DFT-PBEsol predicts that SiGe (space group C2/c, monoclinic) (under 1 GPa) (remark: doubtful) has an effective mass of electrons of 0.26 m0.

DFT-PBE gives NaLi<sub>3</sub>H<sub>8</sub>N<sub>4</sub> (space group C2, monoclinic) an effective mass of electrons of 0.53 m0.